Calculated properties

anatase TiO₂ in #141, Al replacing Ti, charge -1, atom: Ti with 6 O at 1.87 to 2.00 Å, 3.7 Å from the defect by HSE06 ΔSCF on r²SCAN geometries (remark: such values missed their lab check, which had only other elements) → Ti 2p core-level shift (CLS) referenced to the ideal bulk crystal -0.15 eV
amorphous HfO₂ sandwiched between TiN(001) electrodes with 5.2 additional O atoms/nm², Ti atom (bonded to 1 H at 1.78 Å and 6 N at 2.05 to 2.18 Å; bonded to the added H; 2.2 Å into the electrode from the electrode's outer plane) at interstitial H (3.2 Å into the electrode from the electrode's outer plane) in a stack by r²SCAN ΔSCF (remark: atoms' shifts narrowly missed their lab check; one small model of the interface; the stack has a lower, rebuilt form) → defect-induced shift in the Ti 2p binding energy of the same atom -0.06 eV